Calculated properties

* trigonal Y$_{3}$Sb$_{2}$S [P$\bar{3}$m1, trigonal], (10$\bar{1}$0) facet, film thickness 3.6 Å: HSE03 density of electronic states g(E) within roughly 0.2 eV on either side of the Fermi level 0.692 states/eV per atom
* Pb2Bi2S3Po2 [P-3m1], neutral He interstitial, 36-atom cell: DSH calculated largest spacing between adjacent energy levels near the Fermi level 0.603 eV, calculated ε(lowest unoccupied) − ε(highest occupied) 0.603 eV
* Au3Cu [Pm-3m]: r2SCAN+SOC density of electronic states g(E) within roughly 0.4 eV on either side of the Fermi level 0.289 states/eV per atom
* orthorhombic Sc-Ni-Zn compound Sc$_{2}$Ni$_{2}$Zn [Immm, orthorhombic]: r²SCAN density of electronic states g(E) within roughly 0.2 eV on either side of the Fermi level 0.599 states/eV per atom
* orthorhombic titanium tantalum nickel silicide TiTaNi$_{2}$Si$_{2}$ [Amm2, orthorhombic], neutral V$_{\mathrm{Si}}$ (14-fold site), supercell size: 24 atoms, reference: pure elements: r2SCAN+SOC (remark: doubtful: it includes the strain energy of another functional's geometry) ΔE$_{f}$ 1.84 eV
* Y6As5S [C2/m], neutral S interstitial, 36-atom cell, from the pure elements: r2SCAN+rVV10 (remark: doubtful: it includes the strain energy of another functional's geometry) ΔE$_{f}$ 1.47 eV
* rhombohedral Rb-K-Li-Bi compound Rb$_{3}$K$_{2}$LiBi$_{2}$ [R$\bar{3}$m, rhombohedral]: r²SCAN formation energy -0.52 eV/atom
* orthorhombic barium scandium oxide Ba$_{2}$Sc$_{2}$O$_{5}$ [Pbam, orthorhombic], S$_{\mathrm{O}}$ (site 2 of 3), 1/20 substitution: HSE06 calculated largest spacing between adjacent energy levels near the Fermi level 3.653 eV, calculated ε(lowest unoccupied) − ε(highest occupied) 3.653 eV